DFT results

Within HSE, TaWSe4 in Pm is found to have a calculated minimum direct band gap of 0.68 eV.

CaSe2O5 (calcium pyroselenite) in C2/c was studied in HSE, where its calculated minimum direct band gap equals 5.03 eV and its calculated band-gap energy (incl. SOC) equals 4.93 eV.

Within HSE, RaSr2F6 in I4/mmm is found to have a calculated minimum direct band gap of 8.24 eV, a calculated band-gap energy (incl. SOC) of 7.77 eV and a calculated minimum vertical band gap in the presence of SOC of 8.05 eV.

Within HSE, K2Pd3US6 in Fmmm is found to have a calculated minimum direct band gap of 1.76 eV.

Within r²SCAN, RbKF3 in Imma is found to have a calculated minimum direct band gap of 0.97 eV.

LiSr2YTe4 in P2/m was studied in HSE, where its calculated minimum direct band gap equals 1.53 eV, its calculated band-gap energy (incl. SOC) equals 1.23 eV and its calculated minimum vertical band gap in the presence of SOC equals 1.23 eV.

Within HSE, Ba6Rh2PBr3 in C2/m is found to have a calculated minimum direct band gap of 1.20 eV and a calculated band-gap energy (incl. SOC) of 1.20 eV.

K6Tl3Cl14 in P3 was studied in HSE, where its calculated minimum direct band gap equals 1.14 eV and its calculated band-gap energy (incl. SOC) equals 1.08 eV.